Computed values

* SmErIn2Se4 (space group No. 10): r²SCAN+rVV10 (remark: 4f levels left out) energy above hull 55 meV/atom, density 6.35 g/cm³
* C8H4N2O2 (space group No. 14): r²SCAN+rVV10 elastic constant (C44) 3.9 GPa, elastic constant (C55) 13.7 GPa, elastic constant (C66) 10.5 GPa, elastic constant (C15) 6.4 GPa, elastic constant (C25) -1.3 GPa, elastic constant (C35) 6.6 GPa